{"formula": "ZrPtPd2", "sg": "Cmcm", "xc": "SOGGA", "D(E) averaged from about 0.2 eV below to about 0.2 eV above E_F [states/eV per atom]": 0.276}
{"formula": "Al4P2AsSb", "sg": "I-4", "case": "neutral Al on the As site, supercell of 40 atoms", "xc": "DFT-HSE06", "computed HOMO-LUMO gap [eV]": 0.616}
{"formula": "rock-salt PbTe", "sg": "Fm-3m", "case": "neutral Pb vacancy, 32-atom cell, Te-rich", "xc": "MACE-MPA-0 (machine-learned potential)", "E_f [eV]": 0.78}
{"formula": "Cd7HgS4Se4", "sg": "P1", "case": "neutral S vacancy (site 2 of 4), 32-atom cell, from the pure elements", "xc": "r2SCAN+D4+SOC", "remark": "doubtful: it includes the strain energy of another functional's geometry", "E_f [eV]": 2.47}
{"formula": "GaAl3PAs3", "sg": "P3m1", "case": "neutral Ga monovacancy, 32-atom supercell, referenced to the pure elements", "xc": "MACE-MPA-0 (machine-learned potential)", "E_f [eV]": 3.29}
{"formula": "RbLiCdS2(010)", "sg": "C2/m", "case": "film 4.2 angstroms in thickness", "xc": "DFT-r2SCAN", "conduction band minimum below the vacuum level [eV]": 2.14}
{"formula": "Pd4Pt4Si", "sg": "Cm", "xc": "PET-MAD-S 1.6 (machine-learned potential)", "formation enthalpy [eV per atom]": -0.21}
{"formula": "Zn4S2SeTe", "sg": "Pm", "case": "Al substituting for Zn (next to 3 S and 1 Se), under -2.4% of biaxial strain in the (001) plane ({10-10} on the underlying hexagonal axes), 6.25% Al", "xc": "DFT-PBEsol", "unit-cell parameter a [Å]": 6.349, "b lattice parameter [Å]": 3.866, "c lattice constant [Å]": 7.094, "average of the 4 shortest interatomic distances from the doping site [Å]": 2.353, "relative change in volume per atom [%]": 1.462}
{"formula": "Zr2V3Ir", "sg": "P63/mmc", "case": "(10-10) surface, 13.3 Å film", "xc": "r2SCAN+SOC", "D(E) averaged from about 0.2 eV below to about 0.2 eV above E_F [states/eV per atom]": 1.114}
{"formula": "MgAu6Ge", "sg": "P4/mmm", "case": "substitutional Sn impurity at the Ge site, 1 out of 4", "xc": "DFT-HSE06", "substitutional energy [eV]": -0.61}
{"formula": "niobium monosulfide", "sg": "P-6m2", "case": "substitutional Fe impurity at the Nb site, 12.5% Fe doping", "xc": "PBEsol+DMFT", "maximum long-time d-shell magnetic moment in the paramagnetic phase [μ_B]": 1.357, "maximum instantaneous local moment of a d shell [μ_B]": 2.097}
{"formula": "IrCo(001)", "sg": "I41/amd", "case": "film 5.6 angstroms in thickness", "xc": "PBEsol+DMFT", "maximum long-time d-shell magnetic moment in the paramagnetic phase [μ_B]": 0.805, "maximum instantaneous local moment of a d shell [μ_B]": 1.669, "ratio of the quasiparticle effective mass to the band mass": 1.772}
{"formula": "Ni2Zn2Ge", "sg": "P-3m1", "case": "(10-10) surface, 3.4 Å film", "xc": "MACE-MPA-0 (machine-learned potential)", "γ_surf [J/m²]": 1.43}
{"formula": "Hf3Zr2Se10", "case": "sheet", "xc": "WC", "conduction band minimum below the vacuum level [eV]": 5.11}
{"formula": "magnesium orthogermanate(010)", "sg": "Pbam", "case": "film 13.5 angstroms in thickness", "xc": "DFT-HSE06", "γ_surf [J/m²]": 1.34}
{"formula": "Pd7Cu5", "case": "slab cut parallel to the (100) plane, t_film ≈ 7 Å, surface ∥ parent {10-10}_hex, Zn replacing the outermost Cu", "xc": "DFT-PBEsol", "work function φ [eV]": 5.04}
{"formula": "Zn5In2Te4Se4", "sg": "C2", "xc": "DFT-HSE06", "E_mix (ref. Zn5In2Se8 and Zn5In2Te8, both I-4m2) [meV atom⁻¹]": 17.90}
{"formula": "ordered Hf0.75Zr0.25Re2", "sg": "P3m1", "xc": "AM05", "D(E) averaged from about 0.4 eV below to about 0.4 eV above E_F [states/eV per atom]": 0.881}
{"formula": "KZn4P3", "sg": "R-3m", "case": "substitutional Ga impurity at the Zn site (4-fold site), 1 out of 16", "xc": "vdW-DF-cx", "computed HOMO-LUMO gap [eV]": 0.000}
{"formula": "CoNi3Al3", "sg": "Imm2", "xc": "EAM (force field)", "remark": "doubtful: it relaxed to a cell whose proportions differ from the given one's by over 8%; without LO-TO splitting", "highest optical phonon frequency at Γ [1/cm]": 308}
{"formula": "ScCo4Al8", "sg": "I4/mmm", "case": "neutral Co on the Al site (next to 6 Al and 4 Co), supercell of 26 atoms", "xc": "DFT-r2SCAN", "D(E) averaged from about 0.4 eV below to about 0.4 eV above E_F [states/eV per atom]": 0.737}
{"formula": "SrCoGa5", "sg": "P4/mmm", "case": "substitutional Ge impurity at the Ga site (12-fold site), 1 out of 20", "xc": "vdW-DF3-opt1", "D(E) averaged from about 0.4 eV below to about 0.4 eV above E_F [states/eV per atom]": 0.412}
{"formula": "Cs5AuBr4(110)", "sg": "I4/mmm", "case": "film 14.4 angstroms in thickness", "xc": "DFT-HSE06", "conduction band minimum below the vacuum level [eV]": 1.40}
{"formula": "MoCo2Pt", "case": "(100) film, about 7 Å thick, with Ni for the outermost Co", "xc": "DFT-PBEsol", "average nearest-neighbor distance [Å]": 2.475, "height difference Δz between the highest and lowest atoms [Å]": 5.463, "nearest-neighbor distance between a substituted site and the rest of the film [Å]": 2.445}